Calculated properties

## BaSr2Zn4 intermetallic (space group Immm, orthorhombic), (100) surface, thickness t = 8.8 Å
HSE06 results
remark: doubtful: it includes the strain energy of another functional's geometry
surface formation energy: 0.5 J/m²